Calculated properties

r²SCAN+rVV10 run on threefold-coordinated As with a dangling bond, bonded to one As, one Ga and one In, near the interface of Al2O3 on the As-terminated In0.5Ga0.5As(001) surface, 1.4 Å into the In0.5Ga0.5As from interface 2, the lower As-terminated (001) face of In0.5Ga0.5As against Al2O3, total charge 0, reaction: among the atoms of As• + H2S, a step that forms As-S (remark: one path at one site in one model; the start was held apart, and is no minimum; not checked against measurements) finished: reaction energy ΔEr (EFS − EIS) = -0.31 eV
HSE06 + one-dimensional multiphonon theory run on baddeleyite-type HfO2, complex of La substituting for Hf and a Cu interstitial (La_Hf–Cu_i), spin state with total moment 0 μB for defect charge +2 and 1 μB for defect charge +1, metastable form of the defect at charge +1 (remark: the host also self-traps holes; such values missed their lab check badly, and real capture can be far faster) finished: σp(T = 300 K) for direct multiphonon capture of a hole at a defect of charge +1 = 2.2e-17 cm², σp(T = 150 K) for direct multiphonon capture of a hole at a defect of charge +1 = 3.4e-18 cm², σp(T = 450 K) for direct multiphonon capture of a hole at a defect of charge +1 = 4.6e-17 cm², direct multiphonon hole capture coefficient at 300 K for the defect in charge state +1 = 1.4e-10 cm³/s, apparent activation energy Eσ for hole capture at charge +1, from the cross-section near 300 K = 0.06 eV
BEEF-vdW on rev-vdW-DF2 geometries run on clean Co(0001), ordered monolayer of the alcohol C18H38O (R-OH → RO* + ½ H2, R = octadecyl) (remark: not checked against measurements; a small difference, which magnifies errors) finished: differential reaction energy per molecule from 3.81 to 4.76 molecules/nm² (negative = favorable) = -0.6 eV, differential reaction energy per molecule from 4.76 to 5.44 molecules/nm² (negative = favorable) = -0.4 eV
DD-r²SCAN run on alpha-Al2O3 [R-3c, #167], C substituting for O (C_O), spin state with total moment 0 μB for defect charge +6 and 1 μB for defect charge +5, metastable form of the defect at charge +5 (remark: it has rearranged away from the named sites; one charge is never the lowest (negative U); the same atoms are lower as another defect; an unsure charge correction; such barriers missed their lab check, and real ones can be far lower) finished: classical hole capture barrier at charge +5 from the configuration coordinate diagram = 0.56 eV, Marcus-theory energy barrier to hole capture, initial charge +5 = 0.39 eV
r²SCAN+rVV10 run on a single W adatom on two layers of pseudomorphic Ag on Ru(0001) (remark: the adatom is metastable, as it's lower once it enters or rearranges the surface; the adatom is partly embedded, or the surface buckles under it; the added element's arrangement is assumed) finished: place-exchange energy with a surface atom = -1.199 eV
r²SCAN+rVV10//rev-vdW-DF2 run on hfac (hexafluoroacetylacetonate) H-loss step Rh(hfac)(CO)2* → Rh(CF3C(O)CC(CF3)O)(CO)2* + H* on Rh(211) precovered with 5.6 CH3 per nm², 1.78 nm² cell, hfac: hexafluoroacetylacetonate (remark: the same calculation in rev-vdW-DF2 missed its lab check on clean surfaces' barriers; the slab's lower magnetic state isn't used) finished: activation energy from the adsorbed reactant = 0.88 eV, apparent activation barrier, referenced to the gas-phase reactant = -1.78 eV, transition-state energy relative to that on the clean surface, both referenced to the gas phase = 1.63 eV
HSE06-D3(BJ)//r²SCAN+rVV10 run on bare monoclinic ZrO2(001), etch step Br2(g) → Br (on 1 O) + Br (on 2 Zr), with the surface's O-Zr and Zr-O formed, and O-Zr and Zr-O parted (Br2 breaking its Br-Br bond), 1.07 nm² cell (remark: not checked against measurements; the surface is metastable, as it has a lower form) finished: reaction energy relative to the separated reactants = -1.78 eV
HSE06 run on α-GaN, complex of Ge substituting for Ga and Li substituting for Ga (Ge_Ga–Li_Ga), lowest-energy configuration for each charge state (remark: not checked against measurements) finished: ε(0/−) − Ev = 0.83 eV, pressure derivative of the (0/-1) level position above the valence-band maximum = -9 meV/GPa, ∂(E_CBM − ε(0/-1))/∂P = 47 meV/GPa
RPBE on r²SCAN geometries run on zirconium carbide ZrC [Fm-3m, #225], Ge impurity, chemical-potential range limited by precipitation of the pure elements or by vacancies forming spontaneously, without other compounds as competing phases (remark: the same calculation in r2SCAN missed its lab check; this route is in doubt) finished: activation energy for Zr-vacancy-mediated diffusion at equilibrium under Zr-rich conditions, referenced to the most stable site = 11.94 eV, activation energy for Zr-vacancy-mediated diffusion at equilibrium under C-rich conditions, referenced to the most stable site = 9.31 eV
r²SCAN+rVV10//rev-vdW-DF2 run on the reaction cyclo[C(CH3)N(CH3)SiHN(CH3)]* → cyclo[C(CH3)N(CH3)SiN(CH3)]* + H* on Ni/Si-terminated NiSi(010) (axes b < a < c) (remark: the same calculation in rev-vdW-DF2 missed its lab check) finished: activation energy from the adsorbed reactant = 0.91 eV
harmonic transition-state theory on optB88-vdW//rev-vdW-DF2 run on CH3Br* → CH3* + Br* on Hf/N-terminated HfN(100) (remark: the same calculation in rev-vdW-DF2 missed its lab check on barriers; no saddle, as the path falls straight to the products; a reactant or product has no intact minimum) finished: common logarithm of the rate constant of the back reaction in s⁻¹ per site, at 300 °C and unit coverages = -11.0
RPBE//rev-vdW-DF2 run on dissociation H2O2* → OOH* + H* on the Mo(110) surface precovered with 1.1 toluene molecules per nm², periodic surface cell of 1.75 square nanometres (remark: only an estimate, as no saddle converged; a reactant or product has no intact minimum) finished: apparent activation barrier, referenced to the gas-phase reactant = -0.18 eV
PBEsol on r²SCAN geometries run on Au on Ru's site in amorphous Ru50Ti50, mean over sites (remark: not checked against measurements; a learned potential made the glass; some hops end in hardly any well; sites were chosen for an easy hop of the host's atom) finished: Em into a neighbouring V_Ru = 0.42 eV
r²SCAN+rVV10 run on isolated Au adatom on Ir(111) under 1.5% biaxial compressive strain (remark: not checked against measurements) finished: lowest-barrier direction's hop activation energy = 0.160 eV
HSE06 run on interstitial O near the interface of SiO2 on the polar faces of 4H-SiC (model 3), 5.6 Å into the 4H-SiC from interface 1, the Si face, (0001), of 4H-SiC against SiO2, bonded to 1 C + 2 Si at charge +2, bonded to 4 Si at charge -2 (remark: one site in one model; one charge is only metastable; a charge may be bound only by the small cell; this method missed its lab check) finished: vertical -1-to-0 level measured from the valence band maximum of 4H-SiC = 3.15 eV, E(q = 0, geometry of q = -1) − E(q = 0, relaxed geometry) = 0.44 eV, total mass-weighted displacement, 0/-1 = 1.0 amu^½ Å
HSE06 run on wurtzite AlN, complex of Y substituting for Al and a H interstitial (Y_Al–H_i), q = 0, S = 1/2, approximate Cs symmetry (remark: this charge is never the stable one) finished: total spin population on the Al atoms = 0.06 electrons, total spin population on the H atoms = 0.53 electrons, total spin population on the N atoms = 0.40 electrons, total spin population on the Y atoms = 0.02 electrons
r²SCAN on HSE06 geometries run on HfSiO4 [I41/amd], Ti on Hf's site next to interstitial H, charge 0, spin 1/2, about C1 symmetry, nucleus: O with 1 Si at 1.62 Å, 1 Ti at 2.14 Å and 1 Hf at 2.23 Å, 2.14 Å from the atom with the most spin finished: integrated spin magnetization in the atom's Voronoi volume = 0.016 electrons
B3LYP-D4/C-PCM run on INT3, cleavage of Si-Ge by the F⁻ ion in water, cluster SiH2(GeH3)-GeH3 (model of SiGe), 6 further explicit waters, etchant at 1 mol/L, associative path; at this point: with the bond broken and a new group on the center finished: Si-Ge bond distance (bond to the leaving group) = 6.016 Å
HSE06 ΔSCF run on Si0.5Ge0.5 biaxially strained to match the underlying Si(001) substrate, Si atom (bonded to 2 Ge at 2.39 Å and 1 Si at 2.48 Å; 2.0 Å from the defect's centre; 4.9 Å into the Si0.5Ge0.5 from the interface) at a Si vacancy (charge 0; 3.5 Å into the Si0.5Ge0.5 from the interface) in a stack (remark: atoms' shifts narrowly missed their lab check; one small model of the interface; the frozen core made Si's shifts 12% too large in test molecules) finished: Si 2p binding energy minus its average over interior sites of the Si0.5Ge0.5 without the defect = 0.14 eV
optB86b-vdW on r²SCAN geometries run on vanadium nitride VN [P-6m2, #187], Au impurity, chemical-potential range limited by precipitation of the pure elements or by vacancies forming spontaneously, without other compounds as competing phases (remark: not checked against measurements) finished: activation energy for interstitial diffusion at equilibrium under V-rich conditions, referenced to the most stable site = 9.29 eV, activation energy for interstitial diffusion at equilibrium under N-rich conditions, referenced to the most stable site = 12.02 eV
DD-PBE0 on HSE06 geometries run on cubic Y2O3 [Ia-3], Ge on Y's site next to Hf on Y's site, charge -1, spin 1/2, on the Y site with 6 O at a mean 2.28 Å and the Y site with 6 O at a mean 2.28 Å, about C1 symmetry, nucleus: Ge with 2 O at 1.91 to 1.95 Å, part of the defect and with the most spin (remark: the isotropic part lacks core polarization) finished: ⁷³Ge isotropic HF parameter a = -51.8 MHz, uniaxial part (A∥ − A_iso)/2 of the Ge-73 hyperfine tensor = -29.2 MHz
transition-state theory on ωB97M-V//r²SCAN+rVV10 run on fluorinated bixbyite In2O3(111) with 3.4 F/nm², ligand transfer F* + SOCl2 → Cl* + SOFCl, which hands Cl to a top In atom (originally bonded to 3 O and 3 F), in-plane supercell area: 1.78 nm2 (remark: r2SCAN+rVV10 missed its lab check on barriers; a higher saddle may lie on the way; the barrier may be largely the molecule's release from another site; the products lie above the transition state; the reagent may bind far more strongly at the surface's O) finished: log10 of the unimolecular rate constant in s⁻¹ at 150 °C, adsorbed state to transition state = -4.5, log10 of the unimolecular rate constant in s⁻¹ at 250 °C, adsorbed state to transition state = -1.3, log10 of the unimolecular rate constant in s⁻¹ at 350 °C, adsorbed state to transition state = 0.9
RPBE//rev-vdW-DF2 run on reaction RuCp2* → Ru(Cp)* + (Cp)* on Al-terminated RuAl(100) precovered with 14.9 Al per nm², periodic surface cell of 1.61 square nanometres (remark: the layer is metastable; DFT didn't follow the whole path) finished: apparent activation barrier, referenced to the gas-phase reactant = 0.54 eV
HISS run on β-Ga2O3, complex of Zr substituting for Ga and a missing O atom (Zr_Ga–V_O), on the 6-fold O-coordinated Ga site (mean Ga–O 2.00 Å) and the 4-fold Ga-coordinated O site (mean O–Ga 2.01 Å), magnetic moment 1 μB in the +2 charge state and 0 μB in the +1 state, metastable configuration for charges +2 and +1 (remark: one charge is never the lowest (negative U); the pair isn't bound at some charges; the host also self-traps holes; such values missed their lab check) finished: free-to-bound emission linewidth at 0 K (hole capture in charge state +1) = 0.53 eV